Computed values

TASK gives a Si vacancy near the interface of SiO2 on Si0.75Ge0.25(110) strained to Si (4.7 Å into the Si0.75Ge0.25 from interface 1, at a site bonded to 1 Ge + 3 Si) (remark: one site in one model; shallow levels aren't counted) a thermodynamically stable charge state for EF at the Si₀.₇₅Ge₀.₂₅ valence band maximum of 0.00 e and a lowest-energy charge state with the Fermi level at the Si₀.₇₅Ge₀.₂₅ CBM of -2 e.